Task: estimate the HSE06+D3(BJ) result for the (11-20) face of Be2BiI (space group P3m1) (4.1 Å film) (remark: doubtful: the cells may differ in a second way, such as a distortion that only some of them made, so their differences needn't come from the stated change).
Answer: ionization energy 5.6 eV

Q: What does DFT-LDA give for a sheet of Hf2SnS6 (space group C2/m) (2 layers)?
A: The ionization energy is 6.7 eV.

Q: What does GGA-PBEsol give for the (110) surface of AlN (space group Fm-3m) (5.7 Å film)?
A: The ionization energy is 4.6 eV.
Measurements on AlN (P63mc) find an ionisation energy of 9.5 eV (air-exposed epitaxial film, unchanged after sputter and anneal, synchrotron ARUPS).

Q: What does DFT-LDA give for a 2D sheet of Janus PtSSe (3 layers) (remark: doubtful)?
A: The ionization energy is 5.8 eV.

Q: What does rev-vdW-DF2 give for a 2D sheet of Ge2S5Sc2 (space group P-3m1) (2 layers)?
A: The ionization energy is 6.2 eV.

Q: What does DFT-LDA give for the (11-20) face of 2H-carborundum (space group P6_3mc) (9.2 Å film, hydrogen-capped)?
A: The ionization energy is 5.2 eV.

Task: estimate the r2SCAN meta-GGA result for the (11-20) face of ordered Ga0.5Al0.5Sb (space group P3m1) (4.4 Å film).
Answer: ionization energy 5.4 eV

Task: estimate the DFT-LDA result for a 2D sheet of ordered Hf0.75Zr0.25S2 (space group P-3m1) (1 layer).
Answer: ionization energy 6.5 eV